Simulation summary

* Al(CH3)2Cl* on Al-terminated RuAl(100) precovered by CH3* at 6.5 nm⁻², A = 1.07 nm²: RPBE//rev-vdW-DF2 (remark: the same calculation in rev-vdW-DF2 missed its lab check on clean surfaces; an adsorbed state may be short-lived; it binds differently on the clean surface) weakening of adsorption relative to the clean surface (positive if weaker) 1.02 eV
* MoBr4 adsorbed on a silicon-terminated Mo3Si(110) slab precovered with 5.9 iodine atoms per nm², A = 1.35 nm²: rev-vdW-DF2 (remark: this method missed its lab check on clean surfaces; an adsorbed state may be short-lived; it may split as it lands; it binds differently on the clean surface) weakening of adsorption relative to the clean surface (positive if weaker) 3.19 eV
* H2 on Ru(0001) with 9.8 preadsorbed NH per nm², A = 1.02 nm²: RPBE//rev-vdW-DF2 (remark: the same calculation in rev-vdW-DF2 missed its lab check on clean surfaces; it may split as it lands; it binds differently on the clean surface) weakening of adsorption relative to the clean surface (positive if weaker) 0.30 eV
* CH2CH2OH on Ir(111) + 2.5 Me-amd/nm² precoverage, 1.61 nm² cell, Me-amd: N,N'-dimethylacetamidinate: RPBE//rev-vdW-DF2 (remark: the same calculation in rev-vdW-DF2 missed its lab check on clean surfaces; the clean surface's cell may differ in width) weakening of adsorption relative to the clean surface (positive if weaker) 0.84 eV
* NH2NH adsorbed on a (110) molybdenum surface already carrying 2.3 ethylcyclopentadienyl ligands per square nanometer, A = 1.75 nm²: optB88-vdW//rev-vdW-DF2 (remark: the same calculation in rev-vdW-DF2 missed its lab check on clean surfaces; the clean surface's cell may differ in width) weakening of adsorption relative to the clean surface (positive if weaker) 0.72 eV
* SiH4/C54-TiSi2(111) (Si termination, I precoverage 6.6 nm⁻²), A = 1.36 nm²: rev-vdW-DF2 (remark: this method missed its lab check on clean surfaces; the surface itself rearranges; an adsorbed state may be short-lived; a pose with a barely broken bond is lower) weakening of adsorption relative to the clean surface (positive if weaker) 0.00 eV
* SiH3 on Cl-precovered Rh(211) (5.6 Cl/nm²), A = 1.07 nm²: optB88-vdW//rev-vdW-DF2 (remark: the same calculation in rev-vdW-DF2 missed its lab check on clean surfaces; an adsorbed state may be short-lived; a bond is so stretched that an adsorbate may be little more than its pieces) weakening of adsorption relative to the clean surface (positive if weaker) 0.55 eV